First-principles data

Within LDA, CCrTaW (#187) is found to have a density of 14.17 g/cm³, a mean distance to the nearest neighbour of 2.256 Å, a lattice constant a of 2.977 Å and a lattice constant c of 26.19 Å.

Within PBEsol, AgBiSeTe (#160) is found to have a density of 6.828 g/cm³, a mean distance to the nearest neighbour of 2.768 Å, a lattice constant a of 4.808 Å, a lattice constant c of 19.07 Å and a mean distance from the Ag site to its 4 nearest neighbours of 2.781 Å.

AlRhTi (#156) was studied in PBE, where its density equals 6.380 g/cm³, its mean distance to the nearest neighbour equals 2.632 Å, its lattice constant a equals 2.899 Å, its lattice constant c equals 6.354 Å and its mean distance from the Rh site to its 12 nearest neighbours equals 2.766 Å.

O$_{6}$SnSrTi$_{2}$ (#99) was studied in PBEsol, where its density equals 5.465 g/cm³, its mean distance to the nearest neighbour equals 2.013 Å, its lattice constant a equals 3.873 Å, its lattice constant c equals 8.063 Å and its mean distance from the Sn site to its 12 nearest neighbours equals 2.799 Å.